DFT results

## W2Re2Os2BeB2 (space group #60)
r²SCAN results
compression modulus: 364 GPa